Computed values

| compound | space group | functional | result |
|---|---|---|---|
| tetragonal HfZn | P4/nmm | HSEsol | calculated bandgap 0.00 eV |
| rhombohedral Co$_5$In$_2$Ni | R3m | PET-OMat-S (machine-learned potential) | formation energy from the elements 0.38 eV per atom |